Simulation summary

According to r2SCAN meta-GGA, an O atom (bonded to 1 In, 1 Ga and 2 Zn at 1.84 to 2.57 Å) in low-density a-InGaZnO4 model with ρ = 5.24 g·cm⁻³ (defect-free, melt-quenched sample 1) (remark: such values missed their lab check; a learned potential made the glass) has an electric quadrupole coupling constant C_Q of the O-17 nucleus of 2.39 MHz and an asymmetry ηQ of the quadrupole coupling tensor of 0.34.